Calculated properties

ordered Na0.5Li0.5La3Co2ZnB2 (P4mm)
functional: r²SCAN+rVV10
energy of formation: -0.29 eV/atom

NbCu2CsSe2S2 (P-4)
functional: r²SCAN+rVV10
density: 3.94 g/cm³
energy above competing phases: 46 meV/atom
cohesive energy: 4.32 eV/atom

TaIrTi6Sr16O32 (P-1)
functional: r²SCANh
net moment: 0.00 μB/atom

V5S9 (C2/m)
functional: DFT (r2SCAN)
density: 3.58 g/cm³
energy above competing phases: 36 meV/atom
cohesive energy: 4.65 eV/atom
states at Fermi level: 0.31 per eV per atom

Cu9O4 (R-3m)
functional: DFT (r2SCAN)
volume: 12.5 Å³/atom

Ga2Pt3GeSi3 (Pmmn)
functional: DFT (r2SCAN)
energy of formation: -0.53 eV/atom

Re2Si3 (I4/mmm)
functional: DFT (r2SCAN)
bulk modulus: 269 GPa

Y2BaO2 (107) (I4/mmm)
functional: r²SCAN+rVV10
surface energy: 0.81 J/m2